With r²SCAN, we obtain for Ni3Pd5Se (Amm2) (remark: the magnetic order is undecided) a magnetic moment of 0.00 μB per atom. Calculations on ScNb3Fe8 (P-3m1) with PBEsol+DMFT at 600 K with a fixed double counting, paramagnetic yield a paramagnet's gap by DMFT of 0.0 eV, a mass enhancement by DMFT of 2.01, an electronic heat capacity coefficient γ by DMFT, per formula unit of 98.9 mJ/(mol K²), a largest instantaneous local moment along one axis by DMFT of 2.03 μB and a paramagnet's largest lasting local moment along one axis by DMFT of 0.92 μB. With r²SCAN, we obtain for Cs3BaI5 (Cm) a volume of 53.3 Å³ per atom. Calculations on Ta3N4 (P21/m) with r²SCAN yield a formation energy of -1.32 eV per atom. Calculations on an AgCu2SbS4(102) slab (I-42m) with r²SCAN+rVV10 yield a work function of 5.61 eV. With r²SCAN, we obtain for K7Ti7SbTe13 (P1) a formation energy of -0.99 eV per atom. Calculations on LaMg2GaO5 (C2/m) with r²SCAN yield a formation energy of -2.90 eV per atom. Calculations on Cu4(SO4)Se (P-1) with r²SCAN+rVV10 yield a magnetic moment of 0.01 μB per atom. Calculations on 2H-tungsten disulfide with r²SCAN+rVV10 yield a calculated band gap of a free layer of 1.97 eV. With r²SCAN, we obtain for the (001) surface of MnSi (P21/c) a surface energy of 1.43 J/m². With r²SCAN, we obtain for Cu2RuO6 (P-1) a formation energy of -0.71 eV per atom. Calculations on tetragonal perovskite bismuth cobaltite (double counting: following, kelvin: 600) with PBEsol+DMFT at 600 K yield a magnetic ions' share of the states at the poorer edge of that gap of 0.00 %. Calculations on NiPd2 (I4/mmm) (double counting: fixed, bands: pbesol, kelvin: 600) with PBEsol+DMFT at 600 K with a fixed double counting yield a magnetic ions' share of the states at the poorer edge of the gap by DMFT, taken as 0 if there is no gap or a wide band sets it of 0.00 %. With r²SCAN, we obtain for VMnRu2 (Fm-3m) a shear modulus of 111 GPa and a Young's modulus of 288 GPa. With r²SCAN, we obtain for MnFeRuSn (I-4m2) a shear modulus of 54 GPa and a Young's modulus of 145 GPa. Calculations on CaIr2O5 (Pm) with r²SCAN yield a density of 9.29 g/cm³, an energy above competing phases of 78 meV/atom, a cohesive energy of 5.28 eV/atom and a states at Fermi level of 0.28 per eV per atom.